Computed values

Sr$_{3}$ScAl$_{2}$O$_{8}$ (No. 15) by r2SCAN => effective density of valence states at 300 K 7.7e+19 per cm³, distance to the next valence band of its spin 0.06 eV, distance to the valence top of the other spin 0.03 eV